tetragonal P42/nmc Hf0.25Zr0.75O2 with Si substituting 3.12% of the cations, relaxed lattice parameters and positions (zero stress), one Zr24Hf7SiO64 SQS, no configurational averaging / r2SCAN+rVV10 / effective coordination number of Si 4.0 / average length of bonds to Si 1.677 Å / effective coordination number of Zr 6.6 / average length of bonds to Zr 2.147 Å / effective coordination number of Hf 6.6 / average length of bonds to Hf 2.140 Å